Calculated properties

ZrSe3 (P21/m), Mg substituting for Se (site 1 of 3), 1 in 24 by GFN1-xTB (tight binding) → computed gap between filled and empty levels 0.000 eV
trigonal Ba₃Rh₂BiO₉ (P3̄m1), neutral O vacancy (next to 1 Rh), 30 atoms per supercell by HSE (remark: doubtful: the moment doesn't fit the electron count, so bands are partly filled on this k-mesh) → computed gap between filled and empty levels 0.000 eV, net spin moment of the cell 3.5 μB, largest spin moment on one atom 0.625 μB
orthorhombic InCu₃Ga₄O₈ (Pmm2) by HISS → computed gap between filled and empty levels 0.000 eV
tetragonal Bi₂O₂Te (I4/mmm) by GGA-PBEsol → computed gap between filled and empty levels 0.000 eV
wurtz-stannite Ag₂CdSnS₄, Zn incorporated on the Ag sublattice, 1 of 8 replaced by GGA-PBEsol → computed gap between filled and empty levels 0.000 eV
orthorhombic Hg₃SSeTe (Imm2), neutral Hg vacancy (next to 2 S and 2 Se), 30 atoms per supercell by r²SCAN → computed gap between filled and empty levels 0.000 eV
orthorhombic Zr₃Ge₂SiN₈ (Imm2), Nb incorporated on the Zr sublattice (6-fold site), 1 of 6 replaced by HSE03 → computed gap between filled and empty levels 0.974 eV, net spin moment of the cell 1 μB, largest spin moment on one atom 0.274 μB
AsP₃, Se incorporated on the As sublattice in a sheet, 1 of 12 replaced by GGA-PBEsol → computed gap between filled and empty levels 0.411 eV